Computed values

Ba1 Pt2 Sn1 in Pmmn, No. 59 was studied in r2SCAN meta-GGA, where its states at the Fermi level per eV per atom of its element (Ba 5d) equals 0.40, its states at the Fermi level per eV per atom of its element (Pt 5d) equals 0.22, its states at the Fermi level per eV per atom of its element (Sn 5s) equals 0.051 and its states at the Fermi level per eV per atom of its element (Sn 5p) equals 0.34.
Within r2SCAN meta-GGA, Al1 Cu5 Si1 in Cmcm, No. 63 is found to have a states at the Fermi level per eV per atom of its element (Cu 3d) of 0.077, a states at the Fermi level per eV per atom of its element (Al 3p) of 0.43 and a states at the Fermi level per eV per atom of its element (Si 3p) of 0.26.
MgVGe in P4/nmm was studied in r2SCAN meta-GGA, where its states at the Fermi level per eV per atom of its element (V 3d) equals 0.21, its states at the Fermi level per eV per atom of its element (Ge 4s) equals 0.003 and its states at the Fermi level per eV per atom of its element (Ge 4p) equals 0.058.
Within r2SCAN meta-GGA, Au5 Ca6 in Immm, No. 71 is found to have a states at the Fermi level per eV per atom of its element (Ca 3d) of 0.72 and a states at the Fermi level per eV per atom of its element (Au 5d) of 0.046.
In3 Pd1 Sc8 in P63mc, No. 186 was studied in r2SCAN meta-GGA, where its states at the Fermi level per eV per atom of its element (Sc 3d) equals 0.59, its states at the Fermi level per eV per atom of its element (Pd 4d) equals 0.10, its states at the Fermi level per eV per atom of its element (In 5s) equals 0.005 and its states at the Fermi level per eV per atom of its element (In 5p) equals 0.14.
Within r2SCAN meta-GGA, Nb2 O9 Sc1 Sr3 in P-3m1, No. 164 is found to have a states at the Fermi level per eV per atom of its element (Sr 4d) of 0.053, a states at the Fermi level per eV per atom of its element (Sc 3d) of 0.33, a states at the Fermi level per eV per atom of its element (Nb 4d) of 1.22 and a states at the Fermi level per eV per atom of its element (O 2p) of 0.041.
Within r2SCAN meta-GGA, Ir1 Mg1 Zn1 in Imma, No. 74 is found to have a states at the Fermi level per eV per atom of its element (Ir 5d) of 0.81 and a states at the Fermi level per eV per atom of its element (Zn 3d) of 0.018.
Within r2SCAN meta-GGA, Ag3 Au1 La3 in Imm2, No. 44 is found to have a states at the Fermi level per eV per atom of its element (La 5d) of 1.26, a states at the Fermi level per eV per atom of its element (La 4f) of 0.12, a states at the Fermi level per eV per atom of its element (Ag 4d) of 0.040 and a states at the Fermi level per eV per atom of its element (Au 5d) of 0.055.
Ni1 Pu2 Rb1 Se4 in Cmcm, No. 63 was studied in r2SCAN+rVV10, where its states at the Fermi level per eV per atom of its element (Ni 3d) equals 1.13, its states at the Fermi level per eV per atom of its element (Pu 6d) equals 0.14, its states at the Fermi level per eV per atom of its element (Pu 5f) equals 0.49 and its states at the Fermi level per eV per atom of its element (Se 4p) equals 0.070.
Within r2SCAN meta-GGA, YMgSi in P-62m is found to have a states at the Fermi level per eV per atom of its element (Y 4d) of 0.78 and a states at the Fermi level per eV per atom of its element (Si 3p) of 0.14.
La2CoCuC in P4/mmm was studied in r2SCAN meta-GGA, where its states at the Fermi level per eV per atom of its element (La 5d) equals 0.54, its states at the Fermi level per eV per atom of its element (La 4f) equals 0.062, its states at the Fermi level per eV per atom of its element (Co 3d) equals 0.41, its states at the Fermi level per eV per atom of its element (Cu 3d) equals 0.066 and its states at the Fermi level per eV per atom of its element (C 2p) equals 0.053.
Al5 Cu1 Ir1 Sr1 in Imm2, No. 44 was studied in r2SCAN meta-GGA, where its states at the Fermi level per eV per atom of its element (Sr 4d) equals 0.25, its states at the Fermi level per eV per atom of its element (Ir 5d) equals 0.35, its states at the Fermi level per eV per atom of its element (Cu 3d) equals 0.051 and its states at the Fermi level per eV per atom of its element (Al 3p) equals 0.22.